At the r2SCAN level, the (010) surface plane of Ca₃Eu₂C₃P₂ [Pnma] (remark: on (010), with the saddle 0.66 eV below the gas) shows a kinetic barrier to dissociative adsorption of NH₃ gas with the r2SCAN meta-GGA of 0.00 eV. At the r2SCAN level, the (010) surface plane of SrTi₂N₃ [Immm] (remark: on (010), with the saddle 0.16 eV below the gas) shows a kinetic barrier to dissociative adsorption of NH₃ gas with the r2SCAN meta-GGA of 0.00 eV. At the r2SCAN level, the (310) surface of Sc5GaS4 [I4/m] (remark: on (310), N next to Sc, H to Ga and Sc) shows a kinetic barrier to dissociative adsorption of NH₃ gas with the r2SCAN meta-GGA of 0.10 eV, a NH₃ dissociation barrier relative to the adsorbed molecule at the r2SCAN level of 1.03 eV, an ETS for NH₃ dissociation in r2SCAN of 0.1 eV and a NH₃ dissociated-state energy with the fragments next to each other (r2SCAN meta-GGA) of -0.67 eV. According to r2SCAN, the (110) surface of Ca2HgGa [Fm-3m] (remark: on (110), N next to Ca, H to Ca and Ga) has a kinetic barrier to dissociative adsorption of NH₃ gas with the r2SCAN meta-GGA of 0.15 eV, a NH₃ dissociation barrier relative to the adsorbed molecule at the r2SCAN level of 0.93 eV and an ETS for NH₃ dissociation in r2SCAN of 0.15 eV.